Computed values

compound, symmetry, system, functional, mean linear thermal expansion coefficient from 300 to 1600 K by molecular dynamics with a universal interatomic potential [×10⁻⁶ K⁻¹]
L12 Pt3Zr, -, temperature: 1600, "PET-MAD, by classical dynamics", 12.6
barium indium chromium oxide (Ba3InCrO6), R-3c, temperature: 1600, "PET-OMat, by classical dynamics", 18.6
scandium carbide (Sc3C4), P4/mnc, temperature: 1600, "PET-MAD, by classical dynamics", 10.8
ruthenium boride (Ru2B3), P6_3/mmc, temperature: 1600, "PET-MAD, by classical dynamics", 7.9
Ni5Ge3, C2/c, temperature: 1600, "PET-MAD, by classical dynamics", 21.9
TaRu7, P-6m2, temperature: 1600, "PET-MAD, by classical dynamics", 8.1
double perovskite AlSr2SbO6, -, temperature: 1600, "PET-MAD, by classical dynamics", 13.4
Ni2GaO4, Fd-3m, temperature: 1600, "PET-OMat, by classical dynamics", 12.5
Zr4AlN2, Cmcm, temperature: 1600, "PET-MAD, by classical dynamics", 10.4
hafnium zirconium nitride (HfZr5N5), C2/m, temperature: 1600, "PET-MAD, by classical dynamics", 8.2